First-principles data

When chromium diarsenide (space group P63/mmc) is calculated with r²SCAN, the lowest q = 0 optical phonon frequency ν_opt (minus sign if imaginary) is 70.39 cm⁻¹.
When PbZnO2 (space group Pnma) (external pressure of 8 GPa) is calculated with B3LYP, the lowest q = 0 optical phonon frequency ν_opt (minus sign if imaginary) is 32.82 cm⁻¹.
Measurements on unstrained CaSiO3 (wollastonite, P-1) find a refractive index of 1.63 (at 589 nm) and a size of the birefringence of 0.014 (at 589 nm, gamma minus alpha). When cubic CaSiO3 perovskite (space group Pm-3m) (+2% uniaxial strain along [001]) is calculated with PBEsol, the lowest q = 0 optical phonon frequency ν_opt (minus sign if imaginary) is 201.0 cm⁻¹, the direction-averaged optical dielectric constant is 3.836, the zero-frequency electronic refractive index (directional average) is 1.959 and the linear birefringence (e-ray index minus o-ray index) is 0.011.
We ran rVV10 on zirconium ditelluride (space group R-3m) (+1% (0001) biaxial strain, out-of-plane dimension fixed) and found that its lowest q = 0 optical phonon frequency ν_opt (minus sign if imaginary) is 92.67 cm⁻¹.
When LiCu3TiS4 (space group P-43m) is calculated with HISS, the lowest q = 0 optical phonon frequency ν_opt (minus sign if imaginary) is 80.80 cm⁻¹.
We ran PBEsol on TlSbTeO6 (space group P312) and found that its lowest q = 0 optical phonon frequency ν_opt (minus sign if imaginary) is 46.19 cm⁻¹, its direction-averaged optical dielectric constant is 3.930 and its zero-frequency electronic refractive index (directional average) is 1.982.
We ran rVV10 on xenon dibromide (space group I4/mmm) and found that its lowest q = 0 optical phonon frequency ν_opt (minus sign if imaginary) is 57.96 cm⁻¹.
When Li2SrGeSe2S2 (space group Fmm2) is calculated with HSE06, the lowest q = 0 optical phonon frequency ν_opt (minus sign if imaginary) is 83.25 cm⁻¹.
We ran r²SCAN on Ag2Cu2TiSe4 (space group I-42m) (in the Ag2Cu2TiS4 lattice) and found that its lowest q = 0 optical phonon frequency ν_opt (minus sign if imaginary) is 22.94 cm⁻¹.
When HfAuPtZn (space group F-43m) is calculated with PBEsol, the lowest q = 0 optical phonon frequency ν_opt (minus sign if imaginary) is 73.08 cm⁻¹.
When SrRhGa (space group P4/nmm) is calculated with r²SCAN, the lowest q = 0 optical phonon frequency ν_opt (minus sign if imaginary) is 93.06 cm⁻¹.
We ran r2SCAN+rVV10 on PbZnSSe (space group P63mc) (external pressure of 3 GPa) and found that its lowest q = 0 optical phonon frequency ν_opt (minus sign if imaginary) is 21.47 cm⁻¹.